CaPbZr2O6 in I-42m; DFT (PBEsol) (remark: without LO-TO splitting); highest Γ-point phonon frequency 791 cm-1